Simulation summary

Task: estimate the GGA-PBEsol result for monoclinic Ca-Pd-Sn compound Ca3Pd2Sn3 [#12].
Answer: shortest distance between two atoms 2.653 Å

Task: estimate the GGA-PBEsol result for tetragonal Cr-Pt-In compound CrPt6In [#123].
Answer: density of states within about 0.4 eV of the Fermi level 0.922 states/eV per atom, spin polarisation near the Fermi level 43.92 % and largest spin moment on one atom 2.493 μB

Task: estimate the r²SCAN result for a neutral vanadium vacancy defect in tetragonal silver gold vanadium sulfide (Ag2AuVS4) [#121] (supercell size: 32 atoms).
Answer: density of states within about 0.4 eV of the Fermi level 0.467 states/eV per atom

Q: What does r2SCAN+D4 give for trigonal cadmium mercury zinc sulfide (Cd3HgZn2S6) [#156]?
A: The computed widest gap near the Fermi level is 1.231 eV and the computed gap between filled and empty levels is 1.231 eV.

Q: What does r²SCAN give for a Ge atom occupying a Ga lattice site in tetragonal GaSr2BaO4F [#140] (1 in every 4 substituted)?
A: The net spin moment of the cell is 1 μB and the largest spin moment on one atom is 0.153 μB.

Task: estimate the HSE result for the (010) surface plane of monoclinic calcium iridium oxide (CaIrO4) [#14] (thickness t = 5.1 Å).
Answer: ionization energy 6.53 eV

Q: What does r2SCAN+D3(BJ) give for VSnS4 [P2/c]?
A: The density of states within about 0.4 eV of the Fermi level is 0.224 states/eV per atom, the spin polarisation near the Fermi level is 91.19 % and the largest spin moment on one atom is 1.072 μB.

Q: What does vdW-DF-cx give for the (101) surface plane of tetragonal magnesium sulfide (MgS) [#136] (thickness t = 10.5 Å)?
A: The computed smallest direct gap is 3.094 eV.

Task: estimate the GGA-PBEsol result for the (10-10) surface plane of trigonal molybdenum chromium ruthenium nitride (Mo2CrRuN4) [#164] (thickness t = 9.7 Å) (remark: doubtful).
Answer: density of states within about 0.2 eV of the Fermi level 0.697 states/eV per atom, spin polarisation near the Fermi level 4.95 % and largest spin moment on one atom 1.044 μB

Task: estimate the HISS result for the (100) surface plane of tetragonal Fe2La3N3P2 [#139] (thickness t = 5.6 Å) (remark: doubtful: this k-mesh is coarse for a metal).
Answer: work function 2.74 eV

Task: estimate the DFT-LDA result for monoclinic Ge4Bi3InTe10 [#6].
Answer: density of states within about 0.4 eV of the Fermi level 0.247 states/eV per atom

Task: estimate the M06-SX result for tetragonal ordered Cd0.25Hg0.25Zn0.5Se [#111].
Answer: computed widest gap near the Fermi level 1.510 eV and computed gap between filled and empty levels 1.510 eV

Q: What does vdW-DF give for a 2D form of triclinic InSrBF6 [#1] (1 monolayer)?
A: The mean electron effective mass is 0.72 m_e.

Task: estimate the HSE result for cubic Fe-Ir-Mn-Ga compound FeIrMnGa [#216] (remark: doubtful).
Answer: volume 14.1 Å³/atom

Q: What does GGA-PBEsol give for the (11-20) surface plane of rhombohedral Ti-Co-Pd compound Ti4Co3Pd [#166] (thickness t = 6.3 Å)?
A: The mean distance to the nearest neighbour is 2.445 Å, the distance between the film's outermost nuclei is 4.386 Å and the shortest distance between two atoms is 2.349 Å.

Q: What does TPSS give for a neutral Sn vacancy defect (4-fold site) in monoclinic SnSi3C [#8] (relative to the pure elements, supercell of 30 atoms) (remark: doubtful: it includes the strain energy of another functional's geometry)?
A: The formation energy is -0.76 eV.